DFT results

Within HISS, tetragonal Li₂AlInSe₄ (No. 82) (remark: without LO-TO splitting) is found to have a maximum zone-center phonon frequency (no LO-TO splitting) of 371 cm⁻¹.
tetragonal InGa₂Al₂As₅ (No. 119) was studied in r²SCAN (remark: without LO-TO splitting), where its maximum zone-center phonon frequency (no LO-TO splitting) equals 384 cm⁻¹.
Within HSE, tetragonal RuCoNiAl₃ (No. 99) (-2% (110) biaxial strain) (remark: without LO-TO splitting) is found to have a maximum zone-center phonon frequency (no LO-TO splitting) of 443 cm⁻¹.
Within DFT-LDA, tetragonal Ba₂ScAgO₄ (No. 123) (remark: without LO-TO splitting) is found to have a maximum zone-center phonon frequency (no LO-TO splitting) of 649 cm⁻¹.